crystal & space group & system & functional & remark & distance between Sn and its nearest neighbor O in the +1 charge state [Å] & tin displacement from the lattice site in the +1 charge state [Å] & distance between Sn and its nearest neighbor O in the -1 charge state [Å] & tin displacement from the lattice site in the -1 charge state [Å] \\
\hline
Aurivillius-phase strontium bismuth tantalate & #36 & Sn substitutional on Ta & HSE06 & this charge state isn't settled & 2.01 & 0.06 & 2.00 & 0.03 \\